HgCd3Te4 in I-42m, Fe on Cd's site, site 2b at 0 0 0.5; r2SCAN+rVV10 with HSE06 band edges; number of unpaired electrons in the +1 charge state 5; number of unpaired electrons in the 0 charge state 4
Ca5Sn2As6 in Pbam, arsenic interstitial (As_i); r2SCAN+rVV10 with HSE06 band edges; number of unpaired electrons in the 0 charge state 1; number of unpaired electrons in the -1 charge state 0.00